- orthorhombic Cr3Zn (space group Cmmm, #65), with the lattice vectors of Cr3Cu: hybrid DFT (HSE06) density of states within about 0.2 eV of the Fermi level 0.363 states/eV per atom, mean Fermi velocity 5.364 10⁵ m/s
- Nb3Ni2 (space group P63/mmc), on the lattice of Nb3Pt2: hybrid DFT (HSE06) density of states within about 0.2 eV of the Fermi level 0.843 states/eV per atom
- tetragonal SrHgIn3 (space group I4mm, #107), with the lattice vectors of SrCuIn3: DFT (r2SCAN) density of states within about 0.2 eV of the Fermi level 0.244 states/eV per atom
- tetragonal Sc4AlInSi4 (space group P4/m, #83), applied [110]–[001] shear of +4.5%: DFT (LDA) density of states within about 0.2 eV of the Fermi level 0.377 states/eV per atom
- rhombohedral HfInTe2 (space group R-3m, #166): mBEEF density of states within about 0.2 eV of the Fermi level 0.528 states/eV per atom, mean Fermi velocity 5.808 10⁵ m/s
- AgCu4In3 (space group P3m1): DFT (r2SCAN) density of states within about 0.2 eV of the Fermi level 0.316 states/eV per atom
- Ca2Ir2Al (space group Immm), +0.75% uniaxial strain along [001]: vdW-DF-C09 density of states within about 0.2 eV of the Fermi level 0.444 states/eV per atom
- cubic Nb6MnMg (space group Pm-3, #200): DFT (r2SCAN) (remark: doubtful) density of states within about 0.2 eV of the Fermi level 0.712 states/eV per atom
- Co2CuAl3 (space group P4/mmm), -0.75% biaxial strain in the (100) plane: AM05 density of states within about 0.2 eV of the Fermi level 0.421 states/eV per atom, energy relative to the unstrained cell 1.200 meV/atom, mean in-plane stress, positive in tension -2.138 GPa
- orthorhombic ordered Sc3Hf0.5Zr0.5 (space group Pmm2, #25): DFT (r2SCAN) density of states within about 0.2 eV of the Fermi level 1.616 states/eV per atom
- tetragonal ScPt2Cd (space group P4/mmm, #123), pressure: 10 GPa: DFT (r2SCAN) density of states within about 0.2 eV of the Fermi level 0.248 states/eV per atom, mean Fermi velocity 8.453 10⁵ m/s
- Zr2GeC MAX phase: DFT (PBEsol) density of states within about 0.2 eV of the Fermi level 0.353 states/eV per atom
- TiNi6P (space group P4/mmm): DFT (PBEsol) density of states within about 0.2 eV of the Fermi level 0.535 states/eV per atom
- CrCu5P (space group P4/mmm): OFR2 (remark: not the ground state) density of states within about 0.2 eV of the Fermi level 0.513 states/eV per atom, spin polarisation near the Fermi level 28.96 %, largest spin moment on one atom 3.612 μB
- monoclinic Ag8Cu (space group C2/m, #12): DFT (PBEsol) density of states within about 0.2 eV of the Fermi level 0.247 states/eV per atom
- trigonal SrIr2O6 (space group P-31m, #162), under uniaxial strain of +2.25% in the [0001] direction: DFT (r2SCAN) density of states within about 0.2 eV of the Fermi level 0.565 states/eV per atom, spin polarisation near the Fermi level 44.89 %, largest spin moment on one atom 0.600 μB, energy relative to the unstrained cell 1.377 meV/atom, uniaxial stress, positive in tension 1.568 GPa
- orthorhombic Ca3Ni2O5 (space group Cmmm, #65): DFT (r2SCAN) density of states within about 0.2 eV of the Fermi level 0.307 states/eV per atom, largest spin moment on one atom 0.042 μB
- tetragonal Ta2Ni3 (space group P4/nmm, #129), +1% (001) biaxial strain, out-of-plane dimension fixed: DFT (PBEsol) density of states within about 0.2 eV of the Fermi level 0.499 states/eV per atom, energy relative to the unstrained cell 4.041 meV/atom, mean in-plane stress, positive in tension 4.955 GPa
- tetragonal Ti3TaCoAl5 (space group P4mm, #99): DFT (r2SCAN) density of states within about 0.2 eV of the Fermi level 0.663 states/eV per atom
- orthorhombic FeCo3Ni4 (space group Immm, #71), (100) biaxial strain, ε = +0.8%: DFT (PBEsol) density of states within about 0.2 eV of the Fermi level 1.097 states/eV per atom, spin polarisation near the Fermi level -67.74 %, largest spin moment on one atom 2.566 μB, energy relative to the unstrained cell 1.036 meV/atom, mean in-plane stress, positive in tension 2.045 GPa
- hexagonal BaRu3Cu2 (space group P6/mmm, #191): hybrid DFT (HSE06) density of states within about 0.2 eV of the Fermi level 0.660 states/eV per atom
- hexagonal Nb4Al3 (space group P6/mmm, #191): DFT (r2SCAN) density of states within about 0.2 eV of the Fermi level 0.847 states/eV per atom
- cubic Ba2SrIrSe6 (space group Fm-3m, #225): LAK density of states within about 0.2 eV of the Fermi level 1.401 states/eV per atom
- CrPtAl (space group P63/mmc): DFT (PBEsol) (remark: not the ground state) density of states within about 0.2 eV of the Fermi level 0.674 states/eV per atom, spin polarisation near the Fermi level 12.40 %, shear modulus (Hill average) 52.75 GPa, Young's modulus (Hill average) 140.7 GPa, elastic constant C11 306.3 GPa, elastic constant C12 161.1 GPa